1. ordered LiGa0.5Al0.5Se2 in I-4, no. 82: HSE net magnetization 0.00 μB/atom
2. Al5AuPo8 in P-42m, no. 111: HSE calculated E_gap 0.58 eV